{"compound": "orthorhombic In₂SnO₅", "space_group": "Pnma, no. 62", "method": "r²SCAN", "maximum phonon frequency [1/cm]": 953, "average phonon frequency [1/cm]": 334, "θ_D (from mean phonon frequency) [K]": 640, "largest phonon band gap [1/cm]": 158, "energy of zero-point lattice vibrations [meV per atom]": 62.1, "c_v at 298 K [J/(g K)]": 0.366}
{"compound": "tetragonal Mn₂GaGe", "space_group": "I4mm, no. 107", "method": "r²SCAN", "maximum phonon frequency [1/cm]": 268, "average phonon frequency [1/cm]": 165, "θ_D (from mean phonon frequency) [K]": 316, "largest phonon band gap [1/cm]": 0, "energy of zero-point lattice vibrations [meV per atom]": 30.6, "c_v at 298 K [J/(g K)]": 0.373}
{"compound": "rhombohedral MgNiMn₃O₈", "space_group": "R3̄m, no. 166", "method": "r²SCAN+U", "maximum phonon frequency [1/cm]": 679, "highest longitudinal-optic mode frequency at the Brillouin zone centre [1/cm]": 666, "average phonon frequency [1/cm]": 422, "θ_D (from mean phonon frequency) [K]": 810, "largest phonon band gap [1/cm]": 0, "energy of zero-point lattice vibrations [meV per atom]": 78.5}
{"compound": "tetragonal lead tetrafluoride (PbF₄)", "space_group": "I4/mmm, no. 139", "method": "r²SCAN+rVV10", "maximum phonon frequency [1/cm]": 635, "highest longitudinal-optic mode frequency at the Brillouin zone centre [1/cm]": 635, "average phonon frequency [1/cm]": 241, "θ_D (from mean phonon frequency) [K]": 463, "largest phonon band gap [1/cm]": 193, "energy of zero-point lattice vibrations [meV per atom]": 44.9}
{"compound": "monoclinic VTc₂O₈", "space_group": "C2/m, no. 12", "method": "r²SCAN+rVV10", "remark": "has imaginary modes; may be too low, without LO-TO splitting", "maximum phonon frequency [1/cm]": 958}
{"compound": "tetragonal Cu₂BeGeSe₄", "space_group": "I4̄2m, no. 121", "method": "r²SCAN", "remark": "may be too low, without LO-TO splitting", "maximum phonon frequency [1/cm]": 495}
{"compound": "Ta2Mo2C3", "space_group": "C2/m", "method": "r²SCAN", "maximum phonon frequency [1/cm]": 731, "average phonon frequency [1/cm]": 366, "θ_D (from mean phonon frequency) [K]": 701, "largest phonon band gap [1/cm]": 317, "energy of zero-point lattice vibrations [meV per atom]": 68.0, "c_v at 298 K [J/(g K)]": 0.221}
{"compound": "rhombohedral magnesium indium selenide (MgIn₂Se₄)", "space_group": "R3̄m, no. 166", "method": "r²SCAN+rVV10", "maximum phonon frequency [1/cm]": 291, "highest longitudinal-optic mode frequency at the Brillouin zone centre [1/cm]": 291, "average phonon frequency [1/cm]": 147, "θ_D (from mean phonon frequency) [K]": 282, "largest phonon band gap [1/cm]": 12, "energy of zero-point lattice vibrations [meV per atom]": 27.3}
{"compound": "cubic Cs₃Re₃S₄I₄", "space_group": "Fm3̄m, no. 225", "method": "r²SCAN+rVV10", "maximum phonon frequency [1/cm]": 422, "average phonon frequency [1/cm]": 159, "θ_D (from mean phonon frequency) [K]": 305, "largest phonon band gap [1/cm]": 82, "energy of zero-point lattice vibrations [meV per atom]": 29.5, "c_v at 298 K [J/(g K)]": 0.204}
{"compound": "hexagonal Zr₆CuBi₂", "space_group": "P6̄2m, no. 189", "method": "r²SCAN", "maximum phonon frequency [1/cm]": 252, "average phonon frequency [1/cm]": 141, "θ_D (from mean phonon frequency) [K]": 270, "largest phonon band gap [1/cm]": 6, "energy of zero-point lattice vibrations [meV per atom]": 26.1, "c_v at 298 K [J/(g K)]": 0.209}
{"compound": "CdBeS2", "space_group": "I-42d", "method": "r²SCAN", "maximum phonon frequency [1/cm]": 575, "highest longitudinal-optic mode frequency at the Brillouin zone centre [1/cm]": 575, "average phonon frequency [1/cm]": 278, "θ_D (from mean phonon frequency) [K]": 533, "largest phonon band gap [1/cm]": 125, "energy of zero-point lattice vibrations [meV per atom]": 51.7}
{"compound": "orthorhombic ZnGaON", "space_group": "Pca2₁, no. 29", "method": "r²SCAN", "maximum phonon frequency [1/cm]": 718, "highest longitudinal-optic mode frequency at the Brillouin zone centre [1/cm]": 716, "average phonon frequency [1/cm]": 369, "θ_D (from mean phonon frequency) [K]": 708, "largest phonon band gap [1/cm]": 40, "energy of zero-point lattice vibrations [meV per atom]": 68.6}
{"compound": "monoclinic BaIn₂P₂", "space_group": "P2₁/m, no. 11", "method": "r²SCAN+rVV10", "maximum phonon frequency [1/cm]": 307, "highest longitudinal-optic mode frequency at the Brillouin zone centre [1/cm]": 307, "average phonon frequency [1/cm]": 159, "θ_D (from mean phonon frequency) [K]": 306, "largest phonon band gap [1/cm]": 42, "energy of zero-point lattice vibrations [meV per atom]": 29.7}
{"compound": "tetragonal copper bismuth oxide (Bi₂CuO₄)", "space_group": "I4cm, no. 108", "method": "r²SCAN", "maximum phonon frequency [1/cm]": 644, "highest longitudinal-optic mode frequency at the Brillouin zone centre [1/cm]": 644, "average phonon frequency [1/cm]": 296, "θ_D (from mean phonon frequency) [K]": 568, "largest phonon band gap [1/cm]": 0, "energy of zero-point lattice vibrations [meV per atom]": 55.1}
{"compound": "trigonal cesium hexafluorotitanate (Cs₂TiF₆)", "space_group": "P3̄m1, no. 164", "method": "r²SCAN", "maximum phonon frequency [1/cm]": 647, "highest longitudinal-optic mode frequency at the Brillouin zone centre [1/cm]": 647, "average phonon frequency [1/cm]": 233, "θ_D (from mean phonon frequency) [K]": 447, "largest phonon band gap [1/cm]": 147, "energy of zero-point lattice vibrations [meV per atom]": 43.4}
{"compound": "orthorhombic AgSnSbS₄", "space_group": "Imma, no. 74", "method": "r²SCAN", "remark": "has imaginary modes; may be too low, without LO-TO splitting", "maximum phonon frequency [1/cm]": 321}